Computed values

Crystal & Space group & Case & Functional & Remark & Theoretical E$_{gap}$ [eV] & experimental value \\
\hline
(110) InSn$_2$Se$_4$ surface & I$\bar{4}$2d & 7.0 Å thick film & hybrid DFT (HSE06) & - & 0.0 & - \\
Cd$_3$ZnS$_2$Te$_2$ & P3m1 & - & DFT (LDA) & - & 0.0 & - \\
HfTiO$_4$ & P2/c & - & r²SCAN0 & doubtful: the cells may differ in a second way, such as a distortion that only some of them made, so their differences needn't come from the stated change & 6.0 & HfTiO4 (orthorhombic, Pbcn): optical gap 3.42 eV (nanostructure, nanocrystalline sputtered film, allowed indirect transition, optical transmission) \\
CsSnFBr$_2$ & P2$_1$/m & - & DFT (r2SCAN) & - & 3.2 & - \\